Relaxed structures from a DFT study of interstitial B at the 30° Shockley partial in Ge (Fd-3m)

They can include metastable forms and reference structures, such as a clean host or a free molecule. Learned potentials proposed many of the starting structures, and made any amorphous part.

The defect in the perfect supercell (BGe576, charge +1), relaxed in r2SCAN:
577
Lattice="20.8635 -19.6703 0 20.8635 19.6703 0 0 0 16.0607" pbc="T T T"
Ge 20.866 -17.213 0.007
Ge 23.185 -16.392 0.002
Ge 16.23 -13.934 0.005
Ge 18.548 -13.116 0.002
Ge 11.594 -10.655 0.005
Ge 18.547 -10.657 0
Ge 13.911 -9.836 0.003
Ge 13.906 -7.377 0.003
Ge 9.27 -6.556 0.007
Ge 9.27 -4.097 0.005
Ge 4.637 -3.271 0.011
Ge 11.588 -3.278 0.001
Ge 4.643 -0.809 0.007
Ge 39.408 -0.816 0.023
Ge 0.001 -0.002 0.016
Ge 6.966 0.019 0.001
Ge 34.768 -0.003 0.008
Ge 27.816 2.463 -0.002
Ge 34.774 2.457 0.005
Ge 23.184 3.274 -0.001
Ge 30.134 3.284 0
Ge 37.092 3.277 0.008
Ge 23.189 5.731 0.006
Ge 30.138 5.741 0.004
Ge 18.56 6.541 0.002
Ge 25.504 6.556 0.006
Ge 32.457 6.557 0.005
Ge 18.565 9 0.011
Ge 25.508 9.013 0.011
Ge 20.879 9.822 0.024
Ge 27.823 9.836 0.008
Ge 20.842 12.278 0.042
Ge 27.815 12.294 0.012
Ge 23.169 13.116 0.014
Ge 23.177 15.573 0.019
Ge 18.546 16.396 0.042
Ge 37.093 -4.111 0.053
Ge 16.438 13.138 0.471
Ge 19.708 -16.392 2.014
Ge 19.709 -13.934 2.01
Ge 26.678 -13.921 1.996
Ge 15.07 -13.114 2.012
Ge 22.028 -13.114 2.005
Ge 15.07 -10.656 2.01
Ge 22.026 -10.657 2.002
Ge 29.026 -10.638 1.968
Ge 10.434 -9.834 2.013
Ge 17.387 -9.837 2.007
Ge 24.345 -9.835 1.997
Ge 10.429 -7.376 2.014
Ge 17.379 -7.379 2.006
Ge 24.328 -7.378 1.996
Ge 31.271 -7.35 1.978
Ge 12.746 -6.556 2.01
Ge 19.696 -6.56 2.002
Ge 26.64 -6.551 1.991
Ge 33.588 -6.523 1.95
Ge 5.794 -4.095 2.019
Ge 12.746 -4.098 2.009
Ge 19.699 -4.103 2.002
Ge 26.646 -4.094 1.996
Ge 33.596 -4.06 1.988
Ge 8.113 -3.273 2.012
Ge 15.064 -3.28 2.005
Ge 22.016 -3.282 1.999
Ge 28.96 -3.268 1.996
Ge 35.925 -3.266 2.047
Ge 1.172 -0.808 2.023
Ge 8.116 -0.812 2.009
Ge 15.067 -0.822 2.003
Ge 22.02 -0.825 2.002
Ge 28.968 -0.811 2
Ge 35.929 -0.808 2.023
Ge 3.489 0.011 2.016
Ge 10.434 0.01 2.003
Ge 17.387 -0.009 2.003
Ge 24.336 -0.001 2.001
Ge 31.284 0.012 2.004
Ge 38.249 0.006 2.026
Ge 17.392 2.448 2.004
Ge 3.489 2.468 2.009
Ge 10.442 2.473 2
Ge 24.342 2.457 2.006
Ge 31.293 2.469 2.008
Ge 38.252 2.463 2.018
Ge 5.81 3.291 2.004
Ge 12.758 3.297 1.993
Ge 19.71 3.266 2.005
Ge 26.658 3.28 2.007
Ge 33.614 3.279 2.012
Ge 19.717 5.722 2.012
Ge 26.663 5.738 2.013
Ge 33.616 5.738 2.012
Ge 12.773 5.764 1.987
Ge 15.102 6.546 2.005
Ge 22.032 6.547 2.016
Ge 8.14 6.575 1.99
Ge 28.979 6.56 2.012
Ge 22.042 9.004 2.027
Ge 28.981 9.017 2.016
Ge 24.353 9.833 2.021
Ge 10.501 9.87 1.954
Ge 24.336 12.291 2.028
Ge 26.655 13.117 2.017
Ge 19.729 15.585 2.049
Ge 22.043 16.406 2.034
Ge 15.147 9.002 2.052
Ge 17.463 9.809 2.063
Ge 19.893 13.136 2.135
Ge 17.657 12.249 2.303
Ge 13.948 12.293 3.941
Ge 20.871 -17.206 4.022
Ge 23.191 -16.387 4.017
Ge 16.23 -13.932 4.02
Ge 23.192 -13.929 4.011
Ge 18.549 -13.114 4.017
Ge 25.514 -13.108 4.005
Ge 11.594 -10.654 4.02
Ge 18.547 -10.657 4.014
Ge 25.522 -10.651 3.995
Ge 13.911 -9.835 4.018
Ge 20.865 -9.838 4.009
Ge 27.848 -9.827 3.984
Ge 13.901 -7.377 4.018
Ge 20.855 -7.381 4.007
Ge 27.808 -7.371 3.991
Ge 9.27 -6.553 4.021
Ge 16.218 -6.559 4.013
Ge 23.17 -6.559 4.002
Ge 30.12 -6.539 3.99
Ge 9.27 -4.094 4.021
Ge 16.221 -4.1 4.012
Ge 23.174 -4.102 4.005
Ge 30.124 -4.084 4.001
Ge 37.105 -4.082 4.046
Ge 4.648 -3.269 4.031
Ge 11.588 -3.274 4.015
Ge 18.54 -3.284 4.01
Ge 25.489 -3.276 4.003
Ge 32.441 -3.261 4.005
Ge 4.645 -0.812 4.025
Ge 11.591 -0.814 4.012
Ge 18.544 -0.826 4.01
Ge 25.494 -0.818 4.008
Ge 32.448 -0.804 4.009
Ge 39.415 -0.811 4.032
Ge 0.008 0.006 4.029
Ge 6.962 0.009 4.018
Ge 13.908 0.007 4.008
Ge 20.861 -0.007 4.009
Ge 27.81 0.006 4.008
Ge 34.768 0.008 4.028
Ge 6.964 2.467 4.013
Ge 13.914 2.468 4.004
Ge 20.868 2.45 4.013
Ge 27.817 2.464 4.013
Ge 34.773 2.465 4.022
Ge 9.282 3.289 4.008
Ge 16.238 3.269 4.012
Ge 23.184 3.274 4.015
Ge 30.134 3.285 4.016
Ge 37.092 3.281 4.024
Ge 9.288 5.748 4.001
Ge 16.253 5.726 4.015
Ge 23.19 5.731 4.023
Ge 30.138 5.742 4.019
Ge 18.575 6.531 4.032
Ge 11.607 6.57 3.997
Ge 25.505 6.558 4.021
Ge 32.456 6.558 4.02
Ge 11.606 9.03 3.987
Ge 25.509 9.015 4.029
Ge 13.928 9.837 4.006
Ge 27.824 9.839 4.024
Ge 27.816 12.296 4.029
Ge 23.198 15.577 4.043
Ge 18.56 16.402 4.048
Ge 18.611 8.983 4.053
Ge 20.915 9.824 4.052
Ge 20.976 12.28 4.129
Ge 16.26 13.133 4.108
Ge 23.259 13.12 4.079
Ge 33.619 -6.553 5.947
Ge 19.709 -16.391 6.029
Ge 19.71 -13.933 6.024
Ge 26.667 -13.93 6.015
Ge 15.071 -13.114 6.028
Ge 22.029 -13.114 6.019
Ge 15.07 -10.656 6.026
Ge 22.031 -10.657 6.013
Ge 28.985 -10.651 6.002
Ge 10.436 -9.834 6.029
Ge 17.387 -9.838 6.022
Ge 24.351 -9.836 6.005
Ge 10.423 -7.375 6.034
Ge 17.377 -7.38 6.019
Ge 24.33 -7.379 6.005
Ge 31.295 -7.371 5.98
Ge 12.742 -6.555 6.027
Ge 19.692 -6.562 6.012
Ge 26.643 -6.554 5.997
Ge 5.801 -4.095 6.04
Ge 12.744 -4.097 6.024
Ge 19.698 -4.105 6.015
Ge 26.648 -4.096 6.007
Ge 33.61 -4.094 6
Ge 8.116 -3.273 6.032
Ge 15.062 -3.278 6.019
Ge 22.014 -3.284 6.011
Ge 28.963 -3.268 6.007
Ge 35.927 -3.27 6.042
Ge 1.163 -0.818 6.036
Ge 8.117 -0.815 6.026
Ge 15.065 -0.819 6.017
Ge 22.021 -0.827 6.014
Ge 28.969 -0.811 6.014
Ge 35.932 -0.813 6.034
Ge 3.481 0.003 6.031
Ge 10.434 0.005 6.021
Ge 17.386 -0.008 6.018
Ge 24.335 0 6.015
Ge 31.286 0.01 6.016
Ge 38.251 0.003 6.038
Ge 17.393 2.449 6.02
Ge 3.483 2.461 6.025
Ge 10.436 2.463 6.016
Ge 24.343 2.457 6.021
Ge 31.293 2.467 6.022
Ge 38.253 2.461 6.031
Ge 5.801 3.282 6.02
Ge 12.754 3.282 6.013
Ge 19.713 3.261 6.025
Ge 26.658 3.283 6.02
Ge 33.612 3.283 6.029
Ge 12.758 5.741 6.007
Ge 19.725 5.716 6.036
Ge 26.663 5.74 6.028
Ge 33.616 5.74 6.028
Ge 22.039 6.545 6.038
Ge 8.121 6.561 6.008
Ge 15.079 6.552 6.01
Ge 28.979 6.564 6.026
Ge 15.088 9.012 6.013
Ge 28.983 9.021 6.031
Ge 10.438 9.842 5.994
Ge 17.409 9.822 6.029
Ge 24.365 9.832 6.047
Ge 22.03 16.395 6.046
Ge 22.055 9.002 6.055
Ge 17.406 12.28 6.094
Ge 24.387 12.29 6.08
Ge 19.723 13.113 6.076
Ge 26.688 13.118 6.056
Ge 19.714 15.572 6.055
Ge 20.866 -17.213 8.037
Ge 23.184 -16.393 8.033
Ge 16.231 -13.934 8.035
Ge 23.185 -13.935 8.028
Ge 18.55 -13.116 8.032
Ge 25.503 -13.115 8.022
Ge 11.594 -10.655 8.038
Ge 18.55 -10.658 8.029
Ge 25.501 -10.657 8.017
Ge 13.911 -9.835 8.034
Ge 20.869 -9.839 8.023
Ge 27.816 -9.834 8.008
Ge 13.904 -7.377 8.033
Ge 20.847 -7.382 8.017
Ge 27.801 -7.376 7.997
Ge 16.221 -6.558 8.028
Ge 23.158 -6.559 8.006
Ge 30.116 -6.55 7.98
Ge 9.27 -4.097 8.04
Ge 16.221 -4.1 8.027
Ge 23.171 -4.101 8.018
Ge 30.123 -4.092 8.008
Ge 37.088 -4.102 8.046
Ge 4.635 -3.277 8.046
Ge 11.588 -3.277 8.034
Ge 18.541 -3.288 8.023
Ge 25.485 -3.275 8.012
Ge 32.441 -3.273 8.004
Ge 4.636 -0.819 8.039
Ge 11.589 -0.818 8.029
Ge 18.546 -0.833 8.022
Ge 25.492 -0.818 8.02
Ge 32.448 -0.813 8.018
Ge 39.408 -0.821 8.046
Ge 0 -0.001 8.043
Ge 6.954 0.001 8.033
Ge 13.908 0 8.026
Ge 20.865 -0.015 8.023
Ge 27.807 0.01 8.018
Ge 34.767 0.005 8.037
Ge 20.874 2.438 8.026
Ge 6.957 2.459 8.028
Ge 13.911 2.458 8.021
Ge 27.815 2.466 8.027
Ge 34.773 2.462 8.036
Ge 9.275 3.28 8.023
Ge 16.231 3.272 8.023
Ge 23.187 3.271 8.032
Ge 30.131 3.291 8.025
Ge 37.093 3.278 8.039
Ge 9.276 5.738 8.017
Ge 16.235 5.731 8.02
Ge 23.196 5.728 8.042
Ge 30.138 5.746 8.033
Ge 18.555 6.543 8.032
Ge 11.594 6.558 8.014
Ge 25.509 6.555 8.04
Ge 32.458 6.557 8.037
Ge 11.595 9.017 8.002
Ge 18.559 9.002 8.037
Ge 25.521 9.012 8.048
Ge 13.914 9.833 8.009
Ge 20.875 9.829 8.049
Ge 27.832 9.837 8.044
Ge 13.897 12.291 7.97
Ge 9.273 -6.555 8.052
Ge 20.868 12.287 8.085
Ge 27.821 12.294 8.067
Ge 16.214 13.11 8.065
Ge 23.184 13.112 8.066
Ge 23.181 15.57 8.055
Ge 18.543 16.39 8.055
Ge 19.705 -16.397 10.045
Ge 19.707 -13.938 10.041
Ge 26.659 -13.936 10.03
Ge 15.072 -13.115 10.043
Ge 22.026 -13.118 10.036
Ge 15.071 -10.656 10.041
Ge 22.025 -10.66 10.034
Ge 28.973 -10.657 10.016
Ge 10.437 -9.835 10.047
Ge 17.389 -9.837 10.037
Ge 24.343 -9.838 10.026
Ge 31.288 -9.835 10.003
Ge 17.381 -7.379 10.035
Ge 24.306 -7.381 10.009
Ge 31.253 -7.377 9.985
Ge 12.751 -6.557 10.044
Ge 19.698 -6.562 10.031
Ge 26.609 -6.552 9.986
Ge 33.566 -6.561 9.956
Ge 12.747 -4.099 10.04
Ge 19.699 -4.104 10.031
Ge 26.639 -4.094 10.016
Ge 33.596 -4.099 10.008
Ge 8.107 -3.28 10.048
Ge 15.064 -3.281 10.036
Ge 22.016 -3.284 10.028
Ge 28.953 -3.262 10.007
Ge 35.913 -3.279 10.042
Ge 8.109 -0.821 10.042
Ge 15.066 -0.823 10.033
Ge 22.021 -0.828 10.033
Ge 28.965 -0.807 10.022
Ge 35.925 -0.821 10.044
Ge 3.473 -0.004 10.046
Ge 10.428 -0.001 10.037
Ge 17.388 -0.016 10.028
Ge 24.337 -0.003 10.031
Ge 31.28 0.023 10.014
Ge 17.395 2.437 10.021
Ge 3.477 2.455 10.04
Ge 10.431 2.458 10.032
Ge 24.344 2.454 10.038
Ge 31.291 2.475 10.03
Ge 38.25 2.454 10.047
Ge 5.795 3.276 10.035
Ge 12.75 3.275 10.029
Ge 19.713 3.254 10.028
Ge 26.659 3.279 10.038
Ge 33.615 3.276 10.046
Ge 12.75 5.734 10.022
Ge 19.722 5.707 10.027
Ge 26.666 5.736 10.046
Ge 33.618 5.735 10.045
Ge 15.07 6.547 10.024
Ge 22.031 6.549 10.045
Ge 8.113 6.555 10.024
Ge 28.982 6.559 10.044
Ge 15.068 9.008 10.022
Ge 22.045 9.009 10.045
Ge 17.389 9.818 10.037
Ge 10.436 -7.377 10.052
Ge 5.786 -4.101 10.056
Ge 1.155 -0.825 10.051
Ge 38.245 -0.006 10.051
Ge 28.985 9.016 10.051
Ge 24.354 9.832 10.05
Ge 17.368 12.276 10.064
Ge 24.303 12.289 10.089
Ge 19.683 13.104 10.087
Ge 26.634 13.113 10.07
Ge 19.692 15.563 10.066
Ge 22.011 16.386 10.059
Ge 30.019 -6.535 11.94
Ge 23.182 -16.396 12.049
Ge 23.185 -13.938 12.045
Ge 18.548 -13.117 12.048
Ge 25.504 -13.116 12.04
Ge 18.547 -10.659 12.045
Ge 25.505 -10.659 12.037
Ge 13.913 -9.836 12.049
Ge 20.865 -9.839 12.04
Ge 27.824 -9.831 12.027
Ge 20.855 -7.381 12.038
Ge 27.736 -7.376 11.99
Ge 16.225 -6.559 12.045
Ge 23.17 -6.56 12.031
Ge 16.224 -4.1 12.043
Ge 23.173 -4.103 12.035
Ge 30.102 -4.079 12.011
Ge 11.587 -3.279 12.048
Ge 18.542 -3.284 12.04
Ge 25.488 -3.278 12.03
Ge 32.411 -3.227 11.98
Ge 11.588 -0.82 12.044
Ge 18.545 -0.827 12.039
Ge 25.495 -0.82 12.037
Ge 32.436 -0.781 12.02
Ge 6.948 -0.003 12.049
Ge 13.906 -0.003 12.041
Ge 20.863 -0.008 12.04
Ge 27.81 0.005 12.035
Ge 20.868 2.449 12.042
Ge 6.953 2.456 12.043
Ge 13.909 2.455 12.036
Ge 27.817 2.462 12.044
Ge 16.237 3.247 12.026
Ge 9.272 3.277 12.039
Ge 23.184 3.273 12.045
Ge 30.135 3.283 12.043
Ge 9.274 5.737 12.031
Ge 16.245 5.696 12.01
Ge 18.564 6.51 12.03
Ge 11.592 6.556 12.029
Ge 11.583 9.018 12.012
Ge 18.602 8.959 11.995
Ge 13.901 9.831 12.024
Ge 20.887 9.823 12.05
Ge 13.842 12.298 11.963
Ge 16.152 13.117 12.027
Ge 20.863 -17.218 12.054
Ge 16.23 -13.937 12.051
Ge 11.597 -10.656 12.053
Ge 13.909 -7.378 12.05
Ge 9.269 -6.556 12.055
Ge 9.269 -4.098 12.053
Ge 37.072 -4.102 12.05
Ge 4.621 -3.286 12.062
Ge 4.627 -0.826 12.055
Ge 39.402 -0.829 12.062
Ge 34.772 -0.013 12.059
Ge 34.776 2.45 12.056
Ge 37.092 3.274 12.054
Ge 23.189 5.731 12.051
Ge 30.14 5.74 12.05
Ge 25.505 6.555 12.052
Ge 32.458 6.556 12.051
Ge 25.505 9.013 12.059
Ge 27.821 9.835 12.057
Ge 20.754 12.276 12.142
Ge 27.814 12.293 12.062
Ge 23.111 13.104 12.107
Ge 23.159 15.56 12.071
Ge 18.529 16.381 12.072
Ge 20.857 19.663 12.058
Ge 33.319 -6.44 13.771
Ge 31.096 -7.365 13.946
Ge 15.125 8.886 13.944
Ge 26.665 -13.934 14.048
Ge 22.024 -10.659 14.048
Ge 28.991 -10.649 14.044
Ge 24.343 -9.837 14.043
Ge 31.318 -9.807 14.023
Ge 24.324 -7.379 14.041
Ge 19.699 -6.561 14.047
Ge 26.635 -6.553 14.029
Ge 19.7 -4.103 14.047
Ge 26.643 -4.096 14.037
Ge 33.541 -4.014 13.999
Ge 22.017 -3.283 14.044
Ge 28.956 -3.267 14.031
Ge 15.067 -0.822 14.048
Ge 22.021 -0.826 14.047
Ge 28.967 -0.811 14.043
Ge 17.387 -0.009 14.047
Ge 24.337 -0.002 14.046
Ge 31.284 0.012 14.042
Ge 17.391 2.448 14.046
Ge 10.429 2.454 14.046
Ge 12.743 3.264 14.046
Ge 12.743 5.719 14.036
Ge 15.071 6.46 14.017
Ge 8.125 6.564 14.041
Ge 17.431 9.685 13.995
Ge 19.703 -16.399 14.06
Ge 19.705 -13.939 14.056
Ge 15.071 -13.115 14.058
Ge 22.024 -13.118 14.051
Ge 15.071 -10.656 14.057
Ge 10.435 -9.835 14.059
Ge 17.388 -9.837 14.053
Ge 10.43 -7.377 14.061
Ge 17.383 -7.379 14.052
Ge 12.747 -6.557 14.056
Ge 5.79 -4.1 14.065
Ge 12.747 -4.099 14.055
Ge 8.108 -3.279 14.06
Ge 15.065 -3.28 14.05
Ge 35.907 -3.331 14.069
Ge 35.928 -0.854 14.075
Ge 1.137 -0.845 14.068
Ge 8.11 -0.821 14.056
Ge 3.464 -0.015 14.062
Ge 10.427 -0.004 14.052
Ge 38.243 -0.013 14.07
Ge 3.474 2.449 14.057
Ge 38.246 2.449 14.063
Ge 24.342 2.456 14.052
Ge 31.293 2.468 14.052
Ge 5.797 3.276 14.052
Ge 19.709 3.266 14.051
Ge 26.658 3.28 14.052
Ge 33.614 3.277 14.058
Ge 19.716 5.723 14.053
Ge 26.663 5.737 14.058
Ge 33.617 5.736 14.058
Ge 22.031 6.549 14.059
Ge 28.979 6.558 14.058
Ge 22.029 9.007 14.067
Ge 28.982 9.016 14.062
Ge 24.344 9.831 14.068
Ge 16.998 12.095 14.086
Ge 24.331 12.288 14.076
Ge 26.652 13.113 14.067
Ge 19.642 15.52 14.092
Ge 21.984 16.354 14.078
Ge 19.485 13.043 14.178
B 15.363 11.801 15.546
Ge 13.568 12.6 15.765
Ge 25.505 -10.655 16.05
Ge 27.825 -9.827 16.043
Ge 27.789 -7.37 16.042
Ge 23.17 -6.558 16.05
Ge 30.097 -6.537 16.032
Ge 30.107 -4.082 16.042
Ge 25.49 -3.277 16.049
Ge 32.419 -3.252 16.046
Ge 9.333 5.807 16.045
Ge 11.677 6.674 16.036
Ge 11.789 9.196 16.001
Ge 14.347 9.951 16.005
Ge 23.187 -13.934 16.058
Ge 25.507 -13.112 16.054
Ge 20.866 -9.838 16.056
Ge 20.855 -7.38 16.055
Ge 16.223 -6.558 16.059
Ge 16.223 -4.1 16.058
Ge 23.174 -4.101 16.052
Ge 18.541 -3.284 16.055
Ge 11.59 -0.819 16.059
Ge 18.545 -0.827 16.055
Ge 25.494 -0.819 16.053
Ge 32.442 -0.797 16.055
Ge 13.909 -0.001 16.056
Ge 20.863 -0.008 16.055
Ge 27.81 0.006 16.053
Ge 20.868 2.449 16.058
Ge 6.979 2.487 16.058
Ge 13.913 2.458 16.053
Ge 9.307 3.324 16.052
Ge 16.235 3.265 16.056
Ge 16.243 5.72 16.051
